Simulation summary

Q: What does PBEsol ΔSCF on r2SCAN+rVV10 geometries give for a surface Mg atom (bonded to 5 O, and to O of the adsorbate; 0.1 Å above the adsorbate-free surface's top heavy atom) beside intact adsorbed AlMe2(OiPr) on MgO(100) (clean surface) (coverage 0.71 × 10¹⁴ cm⁻²) (remark: its lab check passed, but had no case like this; its calibration, in a metal, may not carry over)?
A: The E_B(Mg 2p3/2) (adsorbate-free surface E_vac = 0, calibrated to one experimental line) is 53.39 eV.